DFT results

Bi2Ge3O9 in P63/m by AM05 (remark: doubtful: it includes the strain energy of another functional's geometry) → ΔE_f -1.50 eV atom⁻¹
Al10AsP7Sb2 in Pm by r²SCAN-L (remark: doubtful: it includes the strain energy of another functional's geometry) → ΔE_f -0.28 eV atom⁻¹
Bi2BaO4 in C2/m by rev-vdW-DF2 → ΔE_f -1.87 eV atom⁻¹
Al4CuZnO8 in F-43m by DFT-r2SCAN → ΔE_f -2.75 eV atom⁻¹
Ir5TiSc4 in P4/mmm by PET-OMAD-S (machine-learned potential) → ΔE_f -0.97 eV atom⁻¹
CaPtSiGe2 in I4mm by r²SCAN+SOC (remark: doubtful: it includes the strain energy of another functional's geometry) → ΔE_f -0.61 eV atom⁻¹
Al4Cu3Ag2Ti in Cm by PET-OMat-S (machine-learned potential) → ΔE_f -0.07 eV atom⁻¹
L12 InPt3 by TM (remark: doubtful: it includes the strain energy of another functional's geometry) → ΔE_f -0.41 eV atom⁻¹
SrCo2N2 in I4/mcm by r²SCAN+rVV10 → ΔE_f -0.38 eV atom⁻¹
InAlPt3Pd3 in C2/m by DFT-PBEsol → ΔE_f -0.52 eV atom⁻¹
Ga5Sr in P6/mmm by PET-OMat-S (machine-learned potential) → ΔE_f -0.25 eV atom⁻¹
Zn2Ca2Sr5Ba3 in Imm2 by DFT-r2SCAN → ΔE_f -0.05 eV atom⁻¹